Simulation summary

ordered Mg₀.₂₅Cd₀.₂₅Zn₀.₅Te (space group No. 6), carriers: both | HSE06 hybrid DFT | HSE06 minimum direct VB1–VB2 splitting near the VBM: 0.10 eV | larger of the electron and hole density-of-states effective masses (HSE06): 0.48 m0